Crystal; Space group; Method; Remark; Formation energy [eV per atom]; lab value
WTi3Si4; Pmm2, no. 25; DFT (PBEsol); doubtful: it includes the strain energy of another functional's geometry; -0.47; -
K2Hg3Pb2S8; C2; DFT (PBEsol); -; -0.39; -
InAlAs2; P4/mmm, no. 123; DFT (LDA); -; -0.13; -
HfZrGeO6; P3m1, no. 156; SevenNet-0 (machine-learned potential); -; -2.61; -
YZnPb; Imma; RPBE; doubtful: it includes the strain energy of another functional's geometry; -0.24; -
Sc2AlGaO6; R3, no. 146; DFT (PBE); doubtful: it includes the strain energy of another functional's geometry; -2.90; -
CuInB2C2; P-3m1, no. 164; PET-OMat-S (machine-learned potential); -; 0.30; -
WGeNi; I4mm, no. 107; DFT (PBE); -; 0.15; -
ScGe2SbTe5; P3m1, no. 156; DFT (LDA); doubtful: it includes the strain energy of another functional's geometry; -0.39; -
In3As2Sb; Imm2, no. 44; DFT (PBE); -; -0.19; -
CoPt2NiGe4; Pm; DFT (r2SCAN); -; -0.36; -
HfC; P-6m2; DFT (LDA); doubtful: it includes the strain energy of another functional's geometry; -0.28; HfC (B1, Fm-3m): formation enthalpy = -230.3 kJ/mol (298 K)
CoNiCu; Cm, no. 8; DFT (PBEsol); -; 0.08; -
Na6CS; P-6m2, no. 187; revTPSS; doubtful: it includes the strain energy of another functional's geometry; 0.09; -
TiSiC2; R3m, no. 160; DFT (PBE); -; -0.12; -
Pb3Si2C; I-4m2, no. 119; PW91; -; 0.85; -
Ba2FeNbO6 (barium ferroniobate); P4/mmm, no. 123; WC; "not the ground state; doubtful: it includes the strain energy of another functional's geometry"; -2.58; -
PbZrTe3; P63/mmc, no. 194; DFT (r2SCAN); doubtful: it includes the strain energy of another functional's geometry; -0.48; -
Mn6Ag3O13; C2/m; PBE+U; -; -1.45; -
Mg2ZnS3; P-3m1, no. 164; SevenNet-0 (machine-learned potential); -; -1.11; -
GaAl2BP4; P3m1; DFT (PBE); -; -0.32; -
TaNbN2; Pm; PW91; doubtful: it includes the strain energy of another functional's geometry; -1.19; -
Cs4HfTiCl12; R-3m, no. 166; rSCAN; doubtful: it includes the strain energy of another functional's geometry; -2.23; -
ZrS2 (zirconium disulphide); Fm-3m, no. 225; SevenNet-l3i5 (machine-learned potential); -; -1.29; ZrS2 (hexagonal, P-3m1): formation enthalpy = -577.4 kJ/mol (298 K)
CsLiTeO4; I-4, no. 82; DFT (PBE); -; -1.48; -
Ni4GeSi; P-6m2, no. 187; BLYP; doubtful: it includes the strain energy of another functional's geometry; -0.12; -
TiSiGeNbO8; I-4m2, no. 119; MACE-MPA-0 (machine-learned potential); -; -2.54; -
InBN2; P-6m2, no. 187; vdW-DF-C09; doubtful: it relaxed to a cell whose proportions differ from the given one's by over 8%; 0.81; -
CoTe (cobalt monotelluride); P63/mmc, no. 194; DFT (LDA); -; 0.02; formation enthalpy = -37.6 kJ/mol, or -0.195 eV/atom (NiAs type, 298 K)
Pb2HfNbO6; P4/mmm; DFT (PBEsol); -; -2.35; -
SnP3; R-3m; PET-OMat-S (machine-learned potential); -; -0.03; -
In8N5P3; P3m1, no. 156; DFT (r2SCAN); -; -0.06; -